r2SCAN gives ScHfNiCu in F-43m a real dielectric function ε1(633 nm) of 0.51 and an imaginary part of the dielectric function at 633 nm of 8.8.
r2SCAN predicts that Ca2NiPt4Si3 in P-4m2 has a number of electrons in occupied 3d states per Ni atom of 8.9, an occupied Ni 3d band center relative to the Fermi level of -1.52 eV, a number of electrons in occupied 5d states per Pt atom of 9.1, an occupied Pt 5d band center relative to the Fermi level of -4.29 eV, a number of electrons in occupied 3p states per Si atom of 3.1 and an occupied Si 3p band center relative to the Fermi level of -4.18 eV.
r²SCAN+rVV10 predicts that K2Pd2UTe4 in C2/m has a number of electrons in occupied 3p states per K atom of 6.0, an occupied K 3p band center relative to the Fermi level of -14.50 eV, a number of electrons in occupied 4d states per Pd atom of 9.4, an occupied Pd 4d band center relative to the Fermi level of -2.57 eV, a number of electrons in occupied 6d states per U atom of 2.7 and a number of electrons in occupied 5f states per U atom of 3.0.
r2SCAN predicts that Ge7Si25 in P1 has a ratio of bulk to shear moduli (K/G) of 1.38, a speed of sound (longitudinal) of 7.70 km/s, a transverse wave speed cT of 4.67 km/s, an average sound velocity of 5.16 km/s, a Debye temperature of 560 K and a minimum lattice thermal conductivity κ_min of 1.3 W m⁻¹ K⁻¹.